{"formula": "Nb3Mo4", "sg": "R-3", "case": "Ta substituting for Nb, 1 in 12", "xc": "HSE", "density of states within about 0.4 eV of the Fermi energy [states/eV per atom]": 0.497}
{"formula": "AuCu5Sn5Bi", "sg": "P1", "case": "neutral Au self-interstitial, 24-atom simulation cell", "xc": "r2SCAN-L", "density of states within about 0.4 eV of the Fermi energy [states/eV per atom]": 0.350}
{"formula": "La3ScZn4", "sg": "P4/mmm", "case": "Ti at the Sc position, substitution level 1/4", "xc": "r²SCAN", "density of states within about 0.4 eV of the Fermi energy [states/eV per atom]": 0.928}
{"formula": "Ni5Cu7", "sg": "Pmm2", "case": "neutral vacant Ni site (site 4 of 5), 48-atom simulation cell", "xc": "vdW-DF2", "density of states within about 0.4 eV of the Fermi energy [states/eV per atom]": 0.994}
{"formula": "Ti2AlSn", "sg": "P4/mmm", "case": "Hf at the Ti position, substitution level 1/16", "xc": "r2SCAN+D3(BJ)", "density of states within about 0.4 eV of the Fermi energy [states/eV per atom]": 0.648}
{"formula": "LaPt2Al3", "sg": "P6/mmm", "case": "neutral Pt vacancy, 36-atom cell", "xc": "HSE", "density of states within about 0.4 eV of the Fermi energy [states/eV per atom]": 0.419}
{"formula": "L12 Ni3Sn", "sg": "Pm-3m", "xc": "LDA", "density of states within about 0.4 eV of the Fermi energy [states/eV per atom]": 0.892}
{"formula": "RhCu2", "sg": "P-3m1", "case": "Co at the Rh position, substitution level 1/9", "xc": "GGA-PBEsol", "density of states within about 0.4 eV of the Fermi energy [states/eV per atom]": 0.776, "spin polarization around the Fermi energy [%]": -12.43, "total magnetic moment per cell [μ_B]": 2.557, "max. atomic spin moment m_s [μ_B]": 1.560}